Simulation summary

Task: estimate the HSE06 hybrid DFT result for K2Ag2GeS4 (I222).
Answer: net moment 0.00 μB/atom